Simulation summary

Crystal	Space group	Theory	Result
orthorhombic Mo2TaW	Imm2, No. 44	r2SCAN meta-GGA	Ta 5d partial density of states at the Fermi level per eV per Ta atom 0.30; W 5d partial density of states at the Fermi level per eV per W atom 0.32; Mo 4d partial density of states at the Fermi level per eV per Mo atom 0.32
monoclinic C11H11BrN2O2	P21, No. 4	r²SCAN+rVV10	electron effective mass for density of states calculations 7.6 m_0; 300 K effective density of conduction-band states NC 5.3e+20 cm⁻³; splitting between the lowest and second-lowest conduction bands 0.00 eV; effective mass of holes 2.8 m_0; valence-band density-of-states effective mass 3.5 m_0; effective density of states at the valence band edge at 300 K 1.6e+20 cm⁻³
tetragonal Ge4Hf4ScTa	P4/m, No. 83	r2SCAN meta-GGA	average Bader volume of Sc 12.0 Å^3; average Bader volume of Hf 16.1 Å^3; average Bader volume of Ta 19.8 Å^3; average Bader volume of Ge 22.0 Å^3
orthorhombic Al5HfPd6	Immm, No. 71	r2SCAN meta-GGA	plasma frequency 4.79 eV; rms band velocity at the Fermi level 6.01 ×10⁵ m/s; interconnect figure of merit ρλ 13.6 ×10⁻¹⁶ Ω m²; lowest Drude plasma frequency 3.74 eV; maximum plasma frequency 5.37 eV; resistivity–mean free path product along the best axis 11.2 ×10⁻¹⁶ Ω m²